Computed values

When the band of the C-H stretch of CH3 bonded to N (the lower in wavenumber of 2 such; 2 modes per cell) at the reacting site after the step Ge-H* + SiMe3(NMe2) → Ge-NMe2* + SiHMe3 on H-terminated Ge(100)-(2×1) (one H per dimer atom) (lateral cell size 1.3 nm²) is calculated with r2SCAN+rVV10 (remark: not checked against measurements; this method's intensities are noisy on Si and Ge, and weak ones by twofold or more; the product may have lower forms), the infrared intensity (per cell, field normal to the surface) is 16 km/mol. We ran DFT (PBEsol) on the band of the rock of CH2 bonded to C and Si (mixed with the rock of CH2 bonded to two C; one mode per cell) at the reacting site after the step Si-H* + Si(nPr)Cl3 → Si-Si(nPr)Cl2* + HCl on H-terminated Si(100)-(2×1) (one H per dimer atom) (lateral cell size 1.2 nm²) (remark: not checked against measurements; the product may have lower forms) and found that its infrared intensity (per cell, field normal to the surface) is 15 km/mol. We ran r2SCAN+rVV10 on the band of the Si-O stretch of OH bonded to Si (mixed with the motion of the slab's own bonds; the lower in wavenumber of 2 such; one mode per cell) at the reacting site before the step O-H* + SiH2I2 → O-SiH2I* + HI on amorphous SiO2 slab bearing 4.1 OH per square nanometer of surface (lateral cell size 1.5 nm²) (remark: not checked against measurements; one small patch, and a learned potential made the glass; less sure, as it couples to atoms that were held) and found that its infrared intensity (per cell, field normal to the surface) is 10 km/mol. We ran DFT (PBEsol) on the band of the C-H stretch of CH3 bonded to N (the 3rd highest in wavenumber of 4 such; one mode per cell) at the reacting site after the step N-H* + Hf(NEtMe)4 → N-Hf(NEtMe)3* + HNEtMe on β-phase Si3N4 (0001) surface with areal densities of 6.0 NH2/nm² and 6.0 NH/nm² (lateral cell size 1.5 nm²) (remark: not checked against measurements; the product may have lower forms) and found that its infrared intensity (per cell, field normal to the surface) is 36 km/mol. We ran DFT (PBEsol) on the band of the symmetric N-C stretch of CH3 bonded to N (mixed with the rock of CH3 bonded to N; one mode per cell) at the reacting site before the step NMe2* + H* → HNMe2 (earlier: HNMe2 dissociates at a bond to H) on pristine Ru(0001) (lateral cell size 1.0 nm²) (remark: not checked against measurements) and found that its infrared intensity (per cell, field normal to the surface) is 4.4 km/mol. When the band of the bend of OH bonded to two Hf (the lower in wavenumber of 2 such; 3 modes per cell) at the reacting site before the step O-H* + HfI4 → O-HfI3* + HI on hydroxylated monoclinic HfO2(-111) with terminal and bridging OH densities of 2.3 and 2.3 nm⁻² respectively (lateral cell size 1.3 nm²) is calculated with r2SCAN+rVV10 (remark: not checked against measurements), the infrared intensity (per cell, field normal to the surface) is 110 km/mol. When the band of the bend of OH bonded to Al (5 modes per cell) on hydroxylated α-Al2O3(1-102) (4.1 terminal OH/nm², 4.1 bridging OH/nm²) (lateral cell size 1.2 nm²) is calculated with r2SCAN+rVV10 (remark: not checked against measurements), the infrared intensity (per cell, field normal to the surface) is 88 km/mol. When the band of the antisymmetric deformation of CH3 bonded to Si (6 modes per cell) at the reacting site after the step O-H* + SiMe3(NMe2) → O-SiMe3* + HNMe2 on hydroxylated monoclinic ZrO2(-111), with 4.5 bridging OH per nm² (1.3 nm² cell) is calculated with rev-vdW-DF2 (remark: not checked against measurements; the product may have lower forms), the infrared intensity (per cell, field normal to the surface) is 5.8 km/mol. We ran rev-vdW-DF2 on the band of the O-H stretch of hydrogen-bonded OH bonded to Si (mixed with the N-H stretch of hydrogen-bonded NH bonded to two Si; the lower in wavenumber of 2 such; one mode per cell) on amorphous Si2N2O with 1.7 NH2/nm², 3.4 OH/nm² and 3.4 NH/nm² (lateral cell size 1.2 nm²) (remark: not checked against measurements; one small patch, and a learned potential made the glass) and found that its infrared intensity (per cell, field normal to the surface) is 13 km/mol.